Computed values

Zr$_2$HfN$_3$ [C2/m], shear strain of +4.5% between the [100] and [010] directions
functional: PET-OMat-S (machine-learned potential)
energy relative to the unstrained cell: 10.01 meV/atom
shear stress: 6.040 GPa

PdPt$_2$Fe$_9$ [P4/mmm], (100) biaxial strain, ε = +3%
functional: EAM (force field)
energy relative to the unstrained cell: 0.705 meV/atom
mean in-plane stress, positive in tension: -2.179 GPa

TiSiO$_4$ [P2], +0.75% [010] uniaxial strain
functional: rigid-ion Morse (force field)
energy relative to the unstrained cell: 0.112 meV/atom
uniaxial stress, positive in tension: 0.298 GPa

h-Al$_2$Ti, (001) biaxial strain, ε = -3.6%
functional: PET-OMAD-S (machine-learned potential)
energy relative to the unstrained cell: 26.81 meV/atom
mean in-plane stress, positive in tension: -8.350 GPa

Ru$_6$MoTi [P-6m2], (11-20) biaxial strain, ε = +0.8%
functional: PET-MAD-S 1.6 (machine-learned potential)
energy relative to the unstrained cell: 1.869 meV/atom
mean in-plane stress, positive in tension: 2.592 GPa

FeCo$_3$ [C2/m], +2.4% biaxial strain parallel to (001), zero out-of-plane strain
functional: SevenNet-0 (machine-learned potential)
energy relative to the unstrained cell: 16.45 meV/atom
mean in-plane stress, positive in tension: 9.643 GPa

stishovite (SiO$_2$) [P4$_2$/mnm], shear strain of +1.2% between the [001] and [100] directions
functional: non-SCC DFTB (tight binding)
energy relative to the unstrained cell: 0.947 meV/atom
shear stress: 3.379 GPa

NbTi$_2$N$_3$ [P-3m1], (0001) biaxial strain, ε = +2.4%
functional: SevenNet-0 (machine-learned potential)
energy relative to the unstrained cell: 10.38 meV/atom
mean in-plane stress, positive in tension: 6.844 GPa

TaPb$_2$ScO$_6$ [Pmm2], -1% [001] uniaxial strain
functional: MACE-MPA-0 (machine-learned potential)
energy relative to the unstrained cell: 0.348 meV/atom
uniaxial stress, positive in tension: -0.825 GPa

WCrO6 [P21], +5.4% shear strain between [001] and [100]
functional: PET-OMAD-S (machine-learned potential)
energy relative to the unstrained cell: 6.177 meV/atom
shear stress: 2.836 GPa

GeS, sheet, biaxial in-plane strain ε = -0.5%
functional: DFT-PBE
energy relative to the unstrained cell: 0.524 meV/atom
mean in-plane stress, positive in tension: -0.253 N/m

Fe$_3$Y [R-3m], +1.5% [0001] uniaxial strain
functional: CHGNet 0.3.0 (machine-learned potential)
energy relative to the unstrained cell: 1.096 meV/atom
uniaxial stress, positive in tension: 1.651 GPa

ScGe$_2$SbTe$_5$ [P3m1], (0001) biaxial strain, ε = -3%
functional: rev-vdW-DF2
energy relative to the unstrained cell: 14.40 meV/atom
mean in-plane stress, positive in tension: -2.715 GPa

hexagonal La2O3 [P-3m1], +1.5% uniaxial strain along [1-100], other dimensions held
functional: MACE-MPA-0 (machine-learned potential)
energy relative to the unstrained cell: 2.053 meV/atom
uniaxial stress, positive in tension: 2.611 GPa

ordered ZnSe$_{0.5}$S$_{0.5}$ [P-4m2], (001) biaxial strain, ε = +2%
functional: SCAN
energy relative to the unstrained cell: 5.256 meV/atom
mean in-plane stress, positive in tension: 1.771 GPa

Co$_3$RuSi$_4$ [R3], +3% biaxial strain parallel to (0001), zero out-of-plane strain
functional: MACE-MPA-0 (machine-learned potential)
energy relative to the unstrained cell: 29.25 meV/atom
mean in-plane stress, positive in tension: 12.39 GPa

SnGeTi2O8 [Pmmm, No. 47], -0.8% uniaxial strain parallel to [001]
functional: DFT-HSE06
remark: doubtful: it includes the strain energy of another functional's geometry
energy relative to the unstrained cell: 0.065 meV/atom

BiSnSbTe$_4$, sheet, biaxial in-plane strain ε = +1%
functional: DFT-PBEsol
energy relative to the unstrained cell: 1.383 meV/atom
mean in-plane stress, positive in tension: 0.955 N/m

ordered PbTe$_{0.75}$Se$_{0.25}$ [Pm-3m], +2% [110] uniaxial strain, lateral dimensions fixed
functional: GFN1-xTB (tight binding)
energy relative to the unstrained cell: 5.872 meV/atom
uniaxial stress, positive in tension: 3.166 GPa

GaTlSeTe [C2], shear strain of +1.12% between the [100] and [010] directions
functional: DFT-PBE
energy relative to the unstrained cell: 0.093 meV/atom
shear stress: 0.087 GPa

Bi3Sb3SeS2Te6, sheet, +1.6% biaxial strain in its plane
functional: DFT-PBEsol
energy relative to the unstrained cell: 3.405 meV/atom
mean in-plane stress, positive in tension: 1.205 N/m

CdSnPAs [R3m], -1.6% uniaxial strain along [0001]
functional: PET-OMat-S (machine-learned potential)
energy relative to the unstrained cell: 1.326 meV/atom
uniaxial stress, positive in tension: -0.946 GPa

ordered Mg$_{0.5}$Zn$_{0.5}$O [R3m], (0001) biaxial strain, ε = -1.5%
functional: PET-MAD-S 1.6+D3(BJ) (machine-learned potential)
energy relative to the unstrained cell: 4.213 meV/atom
mean in-plane stress, positive in tension: -4.000 GPa

Co6AsP [C2], -1.5% biaxial strain in the (010) plane
functional: PET-OMat-S (machine-learned potential)
energy relative to the unstrained cell: 3.976 meV/atom
mean in-plane stress, positive in tension: -3.809 GPa